Calculated properties

Crystal, Space group, System, Theory, Remark, Result
ordered In0.5Al0.5As(10-10) surface, P-3m1, 13.3 Å thick layer, WC, -, electronic density of states near the Fermi level (within about 0.2 eV) 0.427 states/eV per atom
Mn, Fm-3m, "(001) surface, 10.5 Å film", PBE, doubtful, electronic density of states near the Fermi level (within about 0.2 eV) 1.769 states/eV per atom
intermetallic Fe2Ni3(100) surface, C2/m, 3.5 Å thick layer, LDA, -, electronic density of states near the Fermi level (within about 0.2 eV) 1.337 states/eV per atom; spin polarization around the Fermi energy -61.75 %; maximum local spin moment 2.666 μB
intermetallic Y3Ag2(100) surface, P4/mbm, 12.5 Å thick layer, PBE, -, electronic density of states near the Fermi level (within about 0.2 eV) 1.162 states/eV per atom
Br2 Ca2 Cu1 O2, I4/mmm, "ultrathin sheet, N = 3 layers", RPBE, -, electronic density of states near the Fermi level (within about 0.2 eV) 0.124 states/eV per atom
Ge2 Hf1 Si2 Ti1(110) surface, F222, 8.6 Å thick layer, PBEsol, -, electronic density of states near the Fermi level (within about 0.2 eV) 0.531 states/eV per atom
scandium titanium nitride ScTiN2, Pmmn, "(010) surface plane, 8.8 Å thick layer", PBE, -, electronic density of states near the Fermi level (within about 0.2 eV) 0.215 states/eV per atom
B20 AuBe(001) surface, -, 9.3 Å thick layer, PBE+SOC, -, electronic density of states near the Fermi level (within about 0.2 eV) 0.254 states/eV per atom
intermetallic HfZr5Au2Ag(100) surface, Fmm2, 9.2 Å thick layer, r2SCAN, -, electronic density of states near the Fermi level (within about 0.2 eV) 1.147 states/eV per atom
cobalt nickel silicide CoNi2Si6, Immm, "(001) surface plane, 22.7 Å thick layer", PBE, -, electronic density of states near the Fermi level (within about 0.2 eV) 0.168 states/eV per atom
Co(110) surface, Fm-3m, 3.7 Å thick layer, PBE, -, electronic density of states near the Fermi level (within about 0.2 eV) 1.465 states/eV per atom; spin polarization around the Fermi energy -79.93 %; maximum local spin moment 1.909 μB
C1 Hf2 Si1, Pmn2_1, -, PBE, -, electronic density of states near the Fermi level (within about 0.2 eV) 0.441 states/eV per atom
Zr, -, "(10-10) slab, about 11 Å thick, with tantalum in place of the outermost zirconium", PBE, -, electronic density of states near the Fermi level (within about 0.2 eV) 1.544 states/eV per atom
CaSi, -, "(001) film, about 10 Å thick, with Ba for the outermost Ca", PBE, doubtful, electronic density of states near the Fermi level (within about 0.2 eV) 0.356 states/eV per atom
Ti4S4TeSe3, P3m1, "sheet, 3 layers", r2SCAN+D3(BJ)-ATM+SOC, -, electronic density of states near the Fermi level (within about 0.2 eV) 0.225 states/eV per atom
titanium oxide TiO, -, "(10-11) slab, about 7 Å thick, with selenium in place of the outermost oxygen", r2SCAN, -, electronic density of states near the Fermi level (within about 0.2 eV) 0.651 states/eV per atom